Calculated properties

compound & space group & case & theory & result \\
\hline
orthorhombic Sr2SnS4 & Ama2, no. 40 & uniaxially strained by +2% along [100] & PET-OMAD-S (machine-learned potential) & energy relative to the unstrained cell 1.110 meV/atom; uniaxial stress, positive in tension 0.683 GPa \\
hexagonal MgCr6Al2GaAs3 & P-6m2, no. 187 & (0001) plane strained biaxially by -1% & PET-OMAD-S (machine-learned potential) & energy relative to the unstrained cell 3.189 meV/atom; mean in-plane stress, positive in tension -3.799 GPa \\
orthorhombic ordered In0.4Ga0.4Al0.2Sb & Imm2, no. 44 & (001) plane strained biaxially by +1.5% & SevenNet-l3i5 (machine-learned potential) & energy relative to the unstrained cell 2.261 meV/atom; mean in-plane stress, positive in tension 0.743 GPa \\
Fe5Mo3 & Im-3m & +2.4% biaxial strain in the (111) plane & SevenNet-l3i5 (machine-learned potential) & energy relative to the unstrained cell 18.31 meV/atom; mean in-plane stress, positive in tension 9.315 GPa \\